Computed values

r2SCAN+rVV10 run on ThSe(100) (Fm-3m)/LaCuO2(01-12) (R-3m) (remark: this method failed a lab check: work of separation) finished: work of separation per unit area = 0.816 J/m2
r2SCAN+rVV10 run on Al(110) (Fm-3m)/Mg3P2(110) (Ia-3) finished: minimum distance across the interface d_min = 2.35 angstrom, interface dipole potential = 0.514 eV
r2SCAN+rVV10 with HSE06 band edges run on Ba2TiO4(10-1) (P2_1/c)/Si(110) (Fd-3m) heterostructure finished: barrier height for holes going from the film to the substrate = -3.53 eV, barrier height for electrons going from the substrate to the film = 1.11 eV
r2SCAN+rVV10 with HSE06 band edges run on Ag2ZnSiO4(010) (Pc)/RuSb2(010) (Pnnm) heterostructure finished: barrier height for holes going from the film to the substrate = -1.44 eV, barrier height for electrons going from the substrate to the film = 0.214 eV
r2SCAN+rVV10 with HSE06 band edges run on BaZrO3(110) (Pm-3m)/InP(110) (F-43m) heterostructure finished: barrier height for holes going from the film to the substrate = -2.57 eV, barrier height for electrons going from the substrate to the film = 0.730 eV
r2SCAN+rVV10 run on Ru2Si(001) (Pnma)/Ru4Si3(001) (Pnma) finished: work of separation per unit area = 5.49 J/m2, minimum distance across the interface d_min = 2.37 angstrom, contact potential difference Φ(film) − Φ(substrate) = 0.157 eV
HSE06 + spin-orbit coupling run on GaP1−xSbx (x = 0.3125)/HgxMg1−xS (x = 0.125) interface, (110) orientation, at the in-plane lattice constant of Ge (remark: this method failed a lab check: barrier for electrons) finished: barrier height for electrons going from the first layer to the second layer = -0.299 eV
HSE06 + spin-orbit coupling run on Al0.1875Ga0.8125As0.5P0.5/GaAs1−xPx (x = 0.1875) interface, (001) orientation, at the in-plane lattice constant of GaAs finished: barrier height for electrons going from the first layer to the second layer = -0.136 eV, barrier height for holes going from the first layer to the second layer = -0.202 eV, calculated band gap E_g of the first layer = 1.80 eV, calculated band gap E_g of the second layer = 1.46 eV